AlBN2 (R3m), +1.6% axial strain in the [0001] direction by M11 → calculated band gap 9.59 eV
La2Ru2Zn (Immm) by HSE06 → calculated band gap 0.00 eV
Ca2Sr3BaO6 (C2/m) by r2SCAN → calculated band gap 3.03 eV
Al3CoRh2 (P4/mmm) by r²SCAN+rVV10 → calculated band gap 0.00 eV